{"formula": "La2V5Sb3", "sg": "Amm2", "xc": "r2SCAN+rVV10", "heat of formation [eV/atom]": -0.53}
{"formula": "CsYSn4S10", "sg": "Cm", "xc": "r2SCAN+rVV10", "net magnetization [μB/atom]": 0.00}